DFT results

RbFeO2 (space group P21)
functional: r2SCAN+U, by a search for non-collinear orders
total magnetic moment allowing for noncollinear order: 0.00 μB per formula unit